DFT results

formula; system; theory; remark; result
O vacancy with added 2 H near the interface of SiO2 on Si(001) (model 3); z = 5.6 Å into amorphous SiO2, with z = 0 at interface 1; HISS; "one site in one model; includes a wider rearrangement of the stack; not checked against measurements"; passivation reaction energy referenced to molecular H2 (E_F at Si mid-gap, negative = exothermic) -1.65 eV
an N vacancy with added 2 H near the interface of Si2N2O on Si(001); 0.2 Å into the Si from interface 1; HSE06 hybrid DFT; "one site in one model; the defect moves or rebonds away from this site; the passivant doesn't stay bonded at the defect; not checked against measurements"; passivation reaction energy referenced to molecular H2 (E_F at Si mid-gap, negative = exothermic) -0.63 eV
a Si dangling bond (backed by three O) with added H near the interface of SiO2 on Si0.75Ge0.25(001) strained to Si; 3.6 Å into the amorphous SiO2 from interface 2; HISS; "one site in one model; a lower structure may be missing; the same calculation in HSE06 missed its lab check"; passivation energy referenced to molecular H2 (negative = exothermic, E_F at mid-gap of Si0.75Ge0.25) -2.04 eV
Hf on Ga's site with added H near the interface of amorphous Al2O3 on β-Ga2O3(-201); 2.3 Å into the β-Ga2O3 from interface 1; r2SCAN meta-GGA; "one site in one model; its depth differs with its charge; not checked against measurements"; passivation reaction energy (negative if exothermic) exchanging atoms with H2 molecules (Fermi level at mid-gap of β-Ga2O3) -0.55 eV
an O vacancy with added H near the interface of amorphous Al2O3 on amorphous SiO2; 0.5 Å into the amorphous SiO2 from interface 1; HISS; "one site in one model; an unsure charge correction; not checked against measurements"; defect passivation energy, H2 molecule reference, mid-gap Fermi level of amorphous Al2O3 (negative = energy released) -1.37 eV
nitrogen dangling bond with three Ga neighbours plus an added H atom, near the interface of Si3N4 grown on the polar faces of GaN; 1.0 Å into the GaN from its (000-1) nitrogen-face interface with Si3N4 (interface 2); HISS; "one site in one model; a lower structure may be missing; not checked against measurements"; passivation energy referenced to molecular H2 (negative = exothermic, E_F at mid-gap of GaN) -2.36 eV
V_As+2H defect near the interface of Al2O3 on In0.5Ga0.5As(001) with an As-terminated surface; interface 1 (Al2O3 on the upper As-terminated In0.5Ga0.5As(001) face), 1.1 Å into the In0.5Ga0.5As; r2SCAN meta-GGA; "one site in one model; not checked against measurements"; passivation energy referenced to molecular H2 (negative = exothermic, E_F at mid-gap of In0.5Ga0.5As) -0.48 eV
C on O's site with added H near the interface of amorphous SiO2 on β-Ga2O3(-201); 3.2 Å deep, β-Ga2O3 side of interface 1; r2SCAN meta-GGA; "one site in one model; includes a wider rearrangement of the stack; an unsure charge correction; the passivant doesn't stay bonded at the defect; its depth differs with its charge; not checked against measurements"; passivation reaction energy (negative if exothermic) exchanging atoms with H2 molecules (Fermi level at mid-gap of β-Ga2O3) -2.29 eV
V_N + H near the Si3N4/Si(001) interface; z = 2.1 Å into amorphous Si3N4, with z = 0 at interface 1; HISS; "one site in one model; a lower state of another sort isn't counted; includes a wider rearrangement of the stack; the defect moves or rebonds away from this site; not checked against measurements"; passivation reaction energy referenced to molecular H2 (E_F at Si mid-gap, negative = exothermic) -3.10 eV
C_Si–H complex near the interface between SiO2 and the polar faces of 4H-SiC; distance from interface 2 3.8 Å, within 4H-SiC, (000-1) C-face in contact with SiO2; HSE06 hybrid DFT; "one site in one model; the passivant doesn't stay bonded at the defect; not checked against measurements"; reaction energy of defect passivation against molecular H2, with the Fermi level half the band gap above the 4H-SiC valence band edge (positive if endothermic, negative if exothermic) 0.39 eV
V_O with added H near the a-La2O3/a-SiO2 interface; z = 3.1 Å into amorphous La2O3, with z = 0 at interface 1; HSE06 hybrid DFT; "one site in one model; a lower structure may be missing; the passivant doesn't stay bonded at the defect; includes a wider rearrangement of the stack; not checked against measurements"; defect passivation energy, H2 molecule reference, mid-gap Fermi level of amorphous La2O3 (negative = energy released) -1.10 eV
O dangling bond (back-bonded to two Hf atoms) with added H near the amorphous HfO2/monolayer WS2 interface; z = 1.4 Å into amorphous HfO2, with z = 0 at interface 2; r²SCAN+rVV10; "one site in one model; a lower structure may be missing; not checked against measurements"; passivation ΔE referenced to molecular H2, midgap Fermi level of single-layer WS2, negative if exothermic -1.77 eV
V_O with added H near the a-SiO2/a-InGaZnO4 interface; z = 5.6 Å into amorphous SiO2, with z = 0 at interface 2; r2SCAN meta-GGA; "one site in one model; the passivant doesn't stay bonded at the defect; not checked against measurements"; defect passivation energy, H2 molecule reference, mid-gap Fermi level of amorphous InGaZnO4 (negative = energy released) 0.15 eV
Si vacancy containing 4 H atoms close to the interface between Si4O5N2 and the underlying Si(001); 3.4 Å from interface 1 on the Si side; HSE06 hybrid DFT; "one site in one model; a nearby site is lower; a lower state of another sort isn't counted; a broken-symmetry spin state; not checked against measurements"; passivation reaction energy referenced to molecular H2 (E_F at Si mid-gap, negative = exothermic) -3.58 eV
near-interface C_O after H addition in a stack of amorphous Al2O3 on (001)-oriented bixbyite In2O3; in the bixbyite In2O3 region, d = 2.5 Å from interface 1; r2SCAN meta-GGA; "one site in one model; the defect moves or rebonds away from this site; an unsure charge correction; the passivant doesn't stay bonded at the defect; includes a wider rearrangement of the stack; its depth differs with its charge; not checked against measurements"; reaction energy ΔE for passivation with a reservoir of H2 molecules and the Fermi level in the middle of the bixbyite In2O3 band gap (exothermic if ΔE < 0) -2.17 eV
an O vacancy with added 2 H near the interface of amorphous HfO2 on amorphous SiO2; 0.8 Å into the amorphous SiO2 from interface 1; HSE06 hybrid DFT; "one site in one model; not checked against measurements"; defect passivation energy, H2 molecule reference, mid-gap Fermi level of amorphous HfO2 (negative = energy released) 0.03 eV